Computed values

r2SCAN meta-GGA predicts that Ni substituting for Ru in YRuIrB2 (space group I-4m2) (1 in 5) has an energy of substitution of 0.3 eV.
HSE06 hybrid DFT gives silver replacing platinum (AgPt) in Cu3Au-type Pt₃In (1 in 24) an energy of substitution of 0.5 eV.
HSE06 hybrid DFT gives hafnium replacing scandium (HfSc) (10-fold site) in Sc₃FeSi₃ (space group No. 12) (1 in 18) an energy of substitution of -0.1 eV.
r2SCAN meta-GGA predicts that gallium replacing gold (GaAu) (4-fold site) in La₂IrAu₃Al₄ (space group No. 21) (1 in 9) has an energy of substitution of 0.4 eV.
HSE06 hybrid DFT predicts that zirconium replacing tantalum (ZrTa) in TiTaGe (space group No. 139) (1 in 10) has an energy of substitution of 0.4 eV.
DFT (PBEsol) predicts that Mn substituting for Ni (5-fold site) in La2Ni3IrGe4 (space group P-4m2) (1 in 12) has an energy of substitution of 1.4 eV.
PET-OMat-S (machine-learned potential) gives silicon replacing aluminum (SiAl) (12-fold site) in Al₃C (space group No. 166) (1 in 21) an energy of substitution of 0.5 eV.
DFT (PBEsol) predicts that C substituting for N (next to 4 Al) in WMoAl2N4 (space group P3m1) (1 in 16) has an energy of substitution of 4.3 eV.
DFT-LDA predicts that Si substituting for As in NiAs-type AlAs (space group P63/mmc) (1 in 36) (remark: doubtful: it includes the strain energy of another functional's geometry) has an energy of substitution of 1.4 eV.
r2SCAN meta-GGA predicts that selenium replacing iodine (SeI) (next to 1 Bi, 4 I, 4 O and 4 Y) in a sheet of YBiO₂I₂ (1 in 8) has an energy of substitution of 1.9 eV.
HSE06 hybrid DFT predicts that cadmium replacing calcium (CdCa) in CaRhGe₃ (space group No. 107) (1 in 5) has an energy of substitution of 2.8 eV.
DFT (PBEsol) gives bismuth replacing silicon (BiSi) in Ni₆SiSb (space group No. 123) (1 in 4) an energy of substitution of 3.0 eV.
r2SCAN meta-GGA predicts that bismuth replacing tellurium (BiTe) in K₂HgTe₂ (space group No. 72) (1 in 12) has an energy of substitution of 1.8 eV.
DFT (PBEsol) gives sulfur replacing tellurium (STe) in Cd₄Se₃Te (space group No. 38) (1 in 4) an energy of substitution of -0.6 eV.
LAK predicts that indium replacing titanium (InTi) in α-TiCr₂ (1 in 8) (remark: doubtful: it includes the strain energy of another functional's geometry) has an energy of substitution of 1.2 eV.
DFT-LDA gives niobium replacing molybdenum (NbMo) (next to 6 Ge and 4 Si) in WMo₂Ge₃Si₃ (space group No. 8) (1 in 6) (remark: doubtful: it includes the strain energy of another functional's geometry) an energy of substitution of -0.2 eV.
DFT (PBEsol) predicts that Cu substituting for Pt (next to 4 Co and 8 Fe) in Fe4CoPt3 (space group C2/m) (1 in 12) has an energy of substitution of 0.8 eV.
r2SCAN meta-GGA predicts that cadmium replacing silver (CdAg) (site 1 of 3) in CsAg₃F₆ (space group No. 1) (1 in 9) (remark: doubtful: the cells may be in different spin or electronic states, so their differences needn't come from the stated change) has an energy of substitution of -3.2 eV.
r2SCAN meta-GGA predicts that Cd substituting for Sc in Sc2SbBi (space group P63/mmc) (1 in 16) has an energy of substitution of 2.7 eV.
HSE06 hybrid DFT gives tin replacing antimony (SnSb) (5-fold site) in Sr₂MgIr₄Sb₃ (space group No. 115) (1 in 12) an energy of substitution of 0.2 eV.
HSE06 hybrid DFT gives indium replacing tin (InSn) in Zr₅BSn₃ (space group No. 193) (1 in 12) (remark: doubtful: it includes the strain energy of another functional's geometry) an energy of substitution of 0.8 eV.
PET-MAD-S 1.6 (machine-learned potential) predicts that arsenic replacing copper (AsCu) in Cu₂Al₃ (space group No. 164) (1 in 12) has an energy of substitution of 1.5 eV.
PET-MAD-S 1.6 (machine-learned potential) predicts that a substitutional antimony dopant (SbRu) in hcp Ru (space group No. 194) (1 in 36) has an energy of substitution of 0.6 eV.
MACE-MPA-0 (machine-learned potential) gives rhenium replacing copper (ReCu) in stannite Cu₂ZnSiTe₄ (1 in 10) an energy of substitution of 3.2 eV.